DFT results

bare (111)-oriented palladium surface, ordered monolayer of the amine C4H11N (R-NH2 → RNH2*, R = butyl) | optB88-vdW on rev-vdW-DF2 geometries (remark: this kind of calculation missed its lab check; r2SCAN+rVV10's magnetism here may be an artefact) | optimal packing density among 3.81, 4.36 and 5.09 (lowest energy per molecule): 3.81 molecules/nm²
HfB2 (No. 191), Al_Hf, Δμi ≤ 0 and vacancy E_f ≥ 0 as the only bounds on the rich limits, no limits from other compounds | DFT (r2SCAN) (remark: not checked against measurements; may not be converged with the cell's size) | solution energy of Al under Hf-rich conditions, relative to bulk Al: 3.62 eV | solution energy of Al under B-rich conditions, relative to bulk Al: 0.41 eV